Computed values

## HgS₂SeZn₂ (space group P3m1, no. 156)
Stillinger-Weber (force field) results
frequency of the lowest Γ-point optical mode (negative values denote imaginary frequencies): 58.99 1/cm

## Ge₂Ir₂U (space group I4/mmm, no. 139), +3% biaxial (001) strain at constant perpendicular cell length
CHGNet 0.3.0 (machine-learned potential) results
remark: not the ground state
frequency of the lowest Γ-point optical mode (negative values denote imaginary frequencies): -37.68 1/cm